Computed values

compound & space group & system & functional & result \\
\hline
diamond cubic Sn & - & +1% biaxial strain in the (110) plane & GFN1-xTB (tight binding) & lowest zone-center optical phonon frequency (negative if imaginary) 209.6 cm^-1 \\
AgPtSb & F$\bar{4}$3m & - & LDA & lowest zone-center optical phonon frequency (negative if imaginary) 134.2 cm^-1 \\
Re$_4$S$_4$Te$_3$Se & R3m & -0.5% biaxial strain in the (0001) plane & PBEsol & lowest zone-center optical phonon frequency (negative if imaginary) 86.55 cm^-1 \\
MgSc2In & Cmcm & - & PBEsol & lowest zone-center optical phonon frequency (negative if imaginary) 60.09 cm^-1; e-ph coupling constant 0.144; 300 K electron mean free path 8.675 nm \\